At the mBEEF level, Mg6MnAs2 (P-62m, hexagonal) (P-62m order with 42% unlike pairs) (remark: not the ground state; doubtful: it includes the strain energy of another functional's geometry) shows a ΔEf of -0.19 eV per atom.